{"compound": "RuIrO4", "space_group": "I41md", "method": "DFT-LDA", "bulk elastic modulus [GPa]": 322}
{"compound": "ZrTaN3(100)", "space_group": "Pnma", "system": "d_slab = 11.4 Å", "method": "HSE06 hybrid DFT", "valence band maximum below the vacuum level [eV]": 6.07}
{"compound": "BaCa2MgSn2O8", "space_group": "P-3", "method": "GGA-PBEsol", "cell volume per atom [Å³/atom]": 14.4}
{"compound": "Ti4In9Hg", "space_group": "Pm", "system": "well-separated dopants", "method": "GGA-PBEsol", "remark": "doubtful: the average over energy may be far from the value at the Fermi level itself, and can even change the other way", "electronic density of states near the Fermi level (within about 0.4 eV) [states/eV per atom]": 0.716}
{"compound": "Rb3NiO2", "space_group": "P41212", "system": "neutral point defect V_Rb (12-fold site), 24-atom host supercell", "method": "HSE06 hybrid DFT", "remark": "doubtful", "calculated widest DOS gap near the Fermi level EF [eV]": 0.837}
{"compound": "Ti5In", "system": "(010) film, approximately 12 Å thick, with Nb on the outermost Ti sites", "method": "HSE06 hybrid DFT", "E_vac − EF [eV]": 4.79}
{"compound": "Ir2PdNi", "space_group": "R-3m", "system": "(11-20) surface, 8.1 Å film", "method": "GGA-PBEsol", "surface energy σ [J/m2]": 2.76}
{"compound": "Cd4HgTe5", "space_group": "I-4m2", "system": "neutral point defect V_Cd (site 2 of 2), 30-site supercell, all Δμ = 0 relative to the elemental phases", "method": "HSE06 hybrid DFT", "remark": "doubtful: it includes the strain energy of another functional's geometry", "energy of formation [eV]": 3.43}
{"compound": "Hf12Te3S", "space_group": "P1", "method": "optPBE-vdW", "calculated band gap [eV]": 0.00}
{"compound": "Al3BAsP3", "space_group": "Cm", "method": "PET-MAD-S 1.6 (machine-learned potential)", "bulk elastic modulus [GPa]": 90}
{"compound": "Hf2Ti2VN5", "space_group": "R-3m", "method": "HSE06 hybrid DFT", "remark": "doubtful: it includes the strain energy of another functional's geometry", "heat of formation [eV per atom]": -1.59}
{"compound": "Mg2Cd3STe4(11-20)", "space_group": "R3m", "system": "d_slab = 4.5 Å", "method": "TM", "remark": "doubtful: it includes the strain energy of another functional's geometry", "surface energy σ [J/m2]": 0.29}